1. [FeBr2(H2O)4]⁺ cation in water, oct., spin mult. 6: ωB97M-V/SMD//B3LYP-D4 with no outer waters intrinsic atomic orbital partial charge on iron 1.74 e, mean IAO partial charge on the Br ligands -0.60 e, mean IAO partial charge on the H₂O ligands 0.11 e, intrinsic atomic orbital (IAO) charge of the most positive hydrogen 0.445 e, Fe atomic spin density 4.23